DFT results

Compound	Symmetry	Functional	Result
rhombohedral HgMg3	#155	DFT-r2SCAN	Drude plasma frequency 4.49 eV; r.m.s. Fermi speed 6.70 ×10⁵ m/s; bulk resistivity × electron mean free path 17.9 ×10⁻¹⁶ Ω m²; minimum plasma frequency 4.19 eV; maximum Drude plasma frequency 4.63 eV; product of resistivity and electron mean free path along the most favourable axis 17.4 ×10⁻¹⁶ Ω m²
tetragonal GaNi4Mg3	#139	DFT-r2SCAN	Drude plasma frequency 5.76 eV; r.m.s. Fermi speed 6.09 ×10⁵ m/s; bulk resistivity × electron mean free path 10.8 ×10⁻¹⁶ Ω m²; minimum plasma frequency 5.73 eV; maximum Drude plasma frequency 5.78 eV; product of resistivity and electron mean free path along the most favourable axis 10.8 ×10⁻¹⁶ Ω m²
cubic WVNbTi	#216	DFT-r2SCAN	Drude plasma frequency 5.49 eV; r.m.s. Fermi speed 4.61 ×10⁵ m/s; bulk resistivity × electron mean free path 8.87 ×10⁻¹⁶ Ω m²; transport spin polarization 22 %
orthorhombic Al3Cu2Sr	#63	DFT-r2SCAN	Drude plasma frequency 3.15 eV; r.m.s. Fermi speed 5.95 ×10⁵ m/s; bulk resistivity × electron mean free path 32.4 ×10⁻¹⁶ Ω m²; minimum plasma frequency 2.21 eV; maximum Drude plasma frequency 3.64 eV; product of resistivity and electron mean free path along the most favourable axis 25.2 ×10⁻¹⁶ Ω m²
rhombohedral Sn2Au7Cs4	#166	DFT-r2SCAN	Drude plasma frequency 2.33 eV; r.m.s. Fermi speed 5.33 ×10⁵ m/s; bulk resistivity × electron mean free path 51.8 ×10⁻¹⁶ Ω m²; minimum plasma frequency 1.94 eV; maximum Drude plasma frequency 2.97 eV; product of resistivity and electron mean free path along the most favourable axis 34.7 ×10⁻¹⁶ Ω m²
hexagonal InAuTi	#194	DFT-r2SCAN	Drude plasma frequency 3.03 eV; r.m.s. Fermi speed 4.03 ×10⁵ m/s; bulk resistivity × electron mean free path 22.6 ×10⁻¹⁶ Ω m²; minimum plasma frequency 2.62 eV; maximum Drude plasma frequency 3.72 eV; product of resistivity and electron mean free path along the most favourable axis 16.2 ×10⁻¹⁶ Ω m²
BiIn2Se4	Imma	r²SCAN+rVV10	Drude plasma frequency 3.09 eV; r.m.s. Fermi speed 6.61 ×10⁵ m/s; bulk resistivity × electron mean free path 34.2 ×10⁻¹⁶ Ω m²; minimum plasma frequency 2.71 eV; maximum Drude plasma frequency 3.44 eV; product of resistivity and electron mean free path along the most favourable axis 28.3 ×10⁻¹⁶ Ω m²
Ta3Sn	Pm-3n	DFT-r2SCAN	Drude plasma frequency 3.92 eV; r.m.s. Fermi speed 2.84 ×10⁵ m/s; bulk resistivity × electron mean free path 10.9 ×10⁻¹⁶ Ω m²
orthorhombic ZnHf2Ge4	#63	DFT-r2SCAN	Drude plasma frequency 3.07 eV; r.m.s. Fermi speed 5.60 ×10⁵ m/s; bulk resistivity × electron mean free path 32.4 ×10⁻¹⁶ Ω m²; minimum plasma frequency 1.54 eV; maximum Drude plasma frequency 3.63 eV; product of resistivity and electron mean free path along the most favourable axis 24.0 ×10⁻¹⁶ Ω m²
orthorhombic AgNiSr2As4	#38	DFT-r2SCAN	Drude plasma frequency 4.46 eV; r.m.s. Fermi speed 5.94 ×10⁵ m/s; bulk resistivity × electron mean free path 16.0 ×10⁻¹⁶ Ω m²; minimum plasma frequency 2.11 eV; maximum Drude plasma frequency 6.09 eV; product of resistivity and electron mean free path along the most favourable axis 9.68 ×10⁻¹⁶ Ω m²
monoclinic Al7Ni4La3	#12	DFT-r2SCAN	Drude plasma frequency 2.92 eV; r.m.s. Fermi speed 3.46 ×10⁵ m/s; bulk resistivity × electron mean free path 21.9 ×10⁻¹⁶ Ω m²; minimum plasma frequency 2.01 eV; maximum Drude plasma frequency 4.02 eV; product of resistivity and electron mean free path along the most favourable axis 12.6 ×10⁻¹⁶ Ω m²
cubic BiRh2Sc	#225	DFT-r2SCAN	Drude plasma frequency 4.24 eV; r.m.s. Fermi speed 2.83 ×10⁵ m/s; bulk resistivity × electron mean free path 10.2 ×10⁻¹⁶ Ω m²; transport spin polarization 30 %
ScNi3Ge2	P63/mmc	DFT-r2SCAN	Drude plasma frequency 4.73 eV; r.m.s. Fermi speed 4.65 ×10⁵ m/s; bulk resistivity × electron mean free path 10.9 ×10⁻¹⁶ Ω m²; minimum plasma frequency 2.80 eV; maximum Drude plasma frequency 5.44 eV; product of resistivity and electron mean free path along the most favourable axis 8.53 ×10⁻¹⁶ Ω m²
monoclinic Bi2GaPd8	#12	DFT-r2SCAN	Drude plasma frequency 4.17 eV; r.m.s. Fermi speed 5.64 ×10⁵ m/s; bulk resistivity × electron mean free path 16.8 ×10⁻¹⁶ Ω m²; minimum plasma frequency 3.98 eV; maximum Drude plasma frequency 4.46 eV; product of resistivity and electron mean free path along the most favourable axis 14.7 ×10⁻¹⁶ Ω m²
orthorhombic Rh3U2Si5	#72	DFT-r2SCAN	Drude plasma frequency 1.70 eV; r.m.s. Fermi speed 1.75 ×10⁵ m/s; bulk resistivity × electron mean free path 33.1 ×10⁻¹⁶ Ω m²; minimum plasma frequency 1.39 eV; maximum Drude plasma frequency 1.91 eV; product of resistivity and electron mean free path along the most favourable axis 28.1 ×10⁻¹⁶ Ω m²
orthorhombic Pt12Co5Fe	#65	DFT-r2SCAN	Drude plasma frequency 5.91 eV; r.m.s. Fermi speed 5.98 ×10⁵ m/s; bulk resistivity × electron mean free path 10.4 ×10⁻¹⁶ Ω m²; minimum plasma frequency 5.00 eV; maximum Drude plasma frequency 6.41 eV; product of resistivity and electron mean free path along the most favourable axis 8.32 ×10⁻¹⁶ Ω m²